{"formula": "Pd2Ni13", "sg": "P-1", "xc": "PET-OMat-S (machine-learned potential)", "average volume per atom [Å³ per atom]": 11}